| compound | space group | functional | bulk elastic modulus [GPa] |
|---|---|---|---|
| Y5AuSe4 | I4/m, no. 87 | DFT (r2SCAN) | 75 |